Simulation summary

Within LDA, WSe2 (P63mc) is found to have a total energy per atom referenced to the 2H (trigonal prismatic) polymorph of 7.43 meV atom⁻¹.
3R-molybdenum(IV) telluride was studied in r²SCAN+rVV10, where its total energy per atom referenced to the 2H (trigonal prismatic) polymorph equals 3.80 meV atom⁻¹.